{"formula": "chlorothionite (K₂Cu(SO₄)Cl₂)", "xc": "r2SCAN meta-GGA", "K root mean square displacement (1D RMSD) at 0 K [Å]": 0.065, "Cu root mean square displacement (1D RMSD) at 0 K [Å]": 0.055, "S root mean square displacement (1D RMSD) at 0 K [Å]": 0.049, "Cl root mean square displacement (1D RMSD) at 0 K [Å]": 0.064, "O root mean square displacement (1D RMSD) at 0 K [Å]": 0.070}
{"formula": "calcite-type aluminum orthoborate", "sg": "R3̄c, No. 167", "xc": "r2SCAN meta-GGA", "ε_s": 8.2}